Computed values

formula, symmetry, method, remark, formation energy [eV/atom], experiment
Cu₄AgPt, No. 6, SevenNet-l3i5 (machine-learned potential), -, -0.04, -
Al₇Pt₂Nb₃, No. 69, DFT-PBEsol, -, -0.36, -
Sc₃B₅N₈, No. 156, PET-OMat-S (machine-learned potential), doubtful: it includes the strain energy of another functional's geometry, -0.46, -
MoWO₅, No. 107, LAK, doubtful: it includes the strain energy of another functional's geometry, -2.06, -
cotunnite-type calcium difluoride, -, DFT-PBEsol, -, -3.93, "CaF2 (fluorite, Fm-3m): formation enthalpy -1219.6 kJ/mol, or -4.2134 eV/atom (298.15 K)"
TiGeSi, No. 26, DFT-PBEsol, -, -0.50, -
Cu4SeTe3, P-6m2, PET-OMat-S (machine-learned potential), -, 0.01, -
BaNa₄S₂I₂, No. 123, SCAN, doubtful: it includes the strain energy of another functional's geometry, -1.53, -
MoTi₄N₅, No. 166, DFT-PBEsol, doubtful: it includes the strain energy of another functional's geometry, -1.84, -
AlBN2, P3m1, MACE-MPA-0 (machine-learned potential), -, -0.97, -
Mn3CuAs2, Pnma, DFT-PBE, -, -0.06, -
MoWS₃Se, No. 156, r²SCAN+rVV10, doubtful: it includes the strain energy of another functional's geometry, -0.91, -